First-principles data

PBEsol predicts that substitutional Y on the Sr site (YSr) (site 2 of 2) in RaSr3S4 (space group Cmmm, no. 65) (dopant: Y, 8.33%) has a calculated largest gap near E_F of 2.052 eV and a calculated energy of the lowest unoccupied state relative to the highest occupied state of 0.000 eV.
MACE-MPA-0 (machine-learned potential) predicts that substitutional Ga on the Al site (GaAl) (site 1 of 3) in Ca2IrPt3Al4 (space group C222, no. 21) (site fraction 1/12) has an energy of substitution of 0.39 eV.
HSE06 gives In5Al2P7 (space group P1, no. 1) a calculated largest gap near E_F of 2.036 eV and a calculated energy of the lowest unoccupied state relative to the highest occupied state of 2.036 eV.
vdW-DF-cx gives Ti substituting for Sc in ScBiSe3 (space group R3m) (25% Ti) a total magnetic moment per cell of 0.999 μB and a maximum site-projected spin moment of 0.758 μB.
vdW-DF-cx predicts that the (110) facet of InGa2Sb3 (space group Cmc2_1, no. 36) (8.6 Å thick) has a calculated minimum direct energy gap of 1.187 eV.
HSE06 predicts that substitutional Nb on the Ti site (NbTi) in HfTiInN (space group P-3m1, no. 164) (site fraction 1/8) has an energy of substitution of 0.73 eV.
vdW-DF-cx predicts that Zr4Se2Te3S3 (space group Cm) (remark: doubtful: it includes the strain energy of another functional's geometry) has a Zr2SeTe3–Zr2SeS3 mixing energy (Pm endmembers as reference) of 17.55 meV/atom.
HSE12 gives NiAl2 (space group I4/mmm, no. 139) an electronic density of states near the Fermi level (within about 0.4 eV) of 0.279 states/eV per atom.
PBEsol predicts that a neutral Sc vacancy (next to 7 Al, 1 In and 6 Sc) in Sc6InAl5 (space group Immm) (24-atom cell) has an electronic density of states near the Fermi level (within about 0.4 eV) of 0.627 states/eV per atom.
HSE06 predicts that substitutional Se on the O site (SeO) (site 4 of 4) in β-Li3TaO4 (space group C2/c, no. 15) (site fraction 1/16) (remark: doubtful: it includes the strain energy of another functional's geometry) has an energy of substitution of 4.75 eV.
rVV10 predicts that a neutral Hf-on-Sn antisite (HfSn) (site 1 of 2) in HfSnS4 (space group P3m1, no. 156) (48-atom cell, μ_i = μ_i(pure element)) has a ΔE_f of -3.04 eV.
HSE06 predicts that the (110) facet of RbAg3Te2 (space group C2/m, no. 12) (4.3 Å thick) has a calculated bandgap of 2.66 eV.
SevenNet-l3i5 (machine-learned potential) predicts that a neutral O vacancy (site 2 of 7) in BaCuP2O7 (space group P-1) (44-atom cell, from the pure elements) has a ΔE_f of 3.69 eV.
HSE06+D3(BJ) gives a sheet of TaCoTe2 (space group P21/c) (1 layer) (remark: doubtful: it includes the strain energy of another functional's geometry) an E_form of -0.09 eV atom⁻¹.
MS0 gives the (010) facet of Ti2HgBr4 (space group C2/m, no. 12) (5.2 Å thick) an electron affinity (EA) of 3.47 eV.
PBEsol gives K3ZrNb2O9 (space group P-3m1, no. 164) an electronic density of states near the Fermi level (within about 0.4 eV) of 0.392 states/eV per atom.
LDA predicts that substitutional Sn on the In site (SnIn) in Au3Ag7In2 (space group P2/m, no. 10) (site fraction 1/4) has an electronic density of states near the Fermi level (within about 0.4 eV) of 0.323 states/eV per atom.
HISS predicts that the (010) surface of Ta4CN (space group C2/m) (9.3 Å film) has a calculated bandgap of 0.00 eV.
r²SCAN+D3(BJ) gives a neutral W-on-Nb antisite (WNb) in TaNb2WSe8 (space group Imm2, no. 44) (cell size N_atoms = 24) an average outward movement of the atoms coordinating the defect site of -0.044 Å and a displacement d_max of the most displaced host atom of 0.096 Å.
HSE06 predicts that the (11-20) facet of 1T-PdSe2 (5.6 Å thick) has an electronic density of states near the Fermi level (within about 0.2 eV) of 0.260 states/eV per atom.
r2SCAN predicts that P substituting for C (next to 6 Ti) in ZrTi3C2 (space group P-3m1) (1 in 12) has an electronic density of states near the Fermi level (within about 0.4 eV) of 0.719 states/eV per atom.
r²SCAN+rVV10 gives a neutral Pt-on-Hf antisite (PtHf) in HfZrPtSe6 (space group P3m1, no. 156) (cell size N_atoms = 36) an average outward movement of the atoms coordinating the defect site of -0.097 Å and a displacement d_max of the most displaced host atom of 0.108 Å.
PBEsol gives a neutral In vacancy in Ni3InSnS2 (space group R-3m) (28-atom cell) an electronic density of states near the Fermi level (within about 0.4 eV) of 0.480 states/eV per atom.
r2SCAN predicts that In substituting for Mg (next to 1 Se and 3 Te) in Mg2Zn2SeTe3 (space group P1) (1 in 12) has a calculated largest gap near E_F of 1.208 eV and a calculated energy of the lowest unoccupied state relative to the highest occupied state of 0.000 eV.